Simulation summary

transition-state theory on ωB97M-V//r2SCAN+rVV10 run on chlorinated m-HfO2(-111) (2.3 terminal Cl/nm², 6.9 bridging Cl/nm²), reaction Cl* + RuO4 → RuO4Cl* (bound by one of its O in the place of that Cl), in-plane cell area 1.31 nm², pressure of the gas 10 Pa (remark: r2SCAN+rVV10 missed its lab check on sticking probabilities; includes the strain of a crowded layer; its electronic state is in doubt; the product can fall back, so it assumes a further step that takes 1 s) finished: log10(r_net / s⁻¹) per site at 150 °C, competing reactions neglected = -22.9, log10(r_net / s⁻¹) per site at 250 °C, competing reactions neglected = -20.9, log10(r_net / s⁻¹) per site at 350 °C, competing reactions neglected = -19.5, log10(r_net / s⁻¹) per site at 450 °C, competing reactions neglected = -18.4
r2SCAN+rVV10 run on distorted bare cubic TaN(100) surface, MoO2Cl2 adsorbed on a full inhibitor layer of bis(dimethylamino)dimethylsilane (bound by SiMe2(NMe2)2 → SiC4H12N* + C2H6N*; 1.3 per nm²), less one molecule per cell,, A = 1.54 nm² per cell (remark: not checked against measurements; its electronic state is in doubt; the ideal slab's distortion is peculiar to this cell) finished: adsorption energy for molecular (undissociated) adsorption, negative if favorable = -6.79 eV